Calculations on trigonal InCuAgPd(112̄0) (P3m1, trigonal) (6.1 Å film) with GGA-PBE yield a theoretical E_g of 0.00 eV.

With HSE06, we obtain for the (11-20) surface of Mg3STe2 (P-3m1) (4.0 Å film) a theoretical E_g of 2.45 eV.

Calculations on SrAs (P-62m) with GGA-PBE (remark: doubtful: so small a gap may close between the k-points) yield a theoretical E_g of 0.03 eV.

With HSE06, we obtain for a sheet of PtZrHf₂S₈ a theoretical E_g of 1.70 eV.

With rev-vdW-DF2, we obtain for a sheet of rhombohedral ordered In₀.₅Ga₀.₅S (R3m, rhombohedral) (4 layers) a theoretical E_g of 0.83 eV.

Calculations on a (001) film of Zr₂N₂O (about 8 Å thick (on the ordered crystal's own axes), with Se for the outermost O) with GGA-PBEsol yield a theoretical E_g of 0.00 eV.

Experimentally, bulk CrSi2 (C40, P6222) has a band gap of 0.35 eV (single crystal). Calculations on the (110) surface of tetragonal chromium disilicide (CrSi₂) (I4/mmm, tetragonal) (8.7 Å film) with r²SCAN (remark: doubtful) yield a theoretical E_g of 0.00 eV.

Calculations on monoclinic ZrHf₂S₂Se₄ (Cm, monoclinic) with GLLB-SC yield a theoretical E_g of 1.05 eV.

Calculations on tetragonal Ni₂RuSi₃ (P4̄m2, tetragonal) with LDA yield a theoretical E_g of 0.00 eV.

In the lab, bulk SnS (orthorhombic, Pnma) shows a band gap of 1.1 eV (approximate). With GGA-PBE, we obtain for the (010) surface of orthorhombic stannous sulfide (SnS) (Pnma, orthorhombic) (6.0 Å film) a theoretical E_g of 0.96 eV.

Experiment gives bulk SiO2 (quartz, P3121) a band gap of 9.0 eV (approximate). With HSE06@PBE, we obtain for the (0001) surface of alpha-quartz SiO2 (P3221) (10.9 Å film) a theoretical E_g of 5.68 eV.

With PBE+D3(BJ), we obtain for a sheet of GaSe a theoretical E_g of 2.13 eV.